At the r²SCAN level, nickel at the Σ13 (510)[001] symmetric tilt boundary of body-centered cubic Mo (solute on the most highly compressed Mo site, 0.76 nm² of boundary per solute atom) (remark: this method missed its lab check) shows an energy change on moving the solute from a substitutional site in bulk Mo to the segregation site of -0.57 eV.
According to PBEsol, Ni at the coincidence boundary between Mo (110) and TiN (001) (one solute per 0.84 nm² of interface, lattice-matched at 12:10 surface cells with a 26.2° twist, mismatch strain of -1.9% and -4.1% taken up by TiN) (remark: not checked against measurements; an idealized interface, with no sites tried inside the TiN) has a solute binding energy at the most stable site relative to a substitutional site in bulk Mo, negative if bound of -1.81 eV.